Compound  Space group  System  Theory  Result
HgZn₃S₂Se₂  #160  +1% biaxial strain in the (0001) plane  DFT-HSE06  theoretical band gap 1.17 eV
intermetallic Au₂In₂Bi  #164  -  RPA@r²SCAN  energy of formation -0.10 eV/atom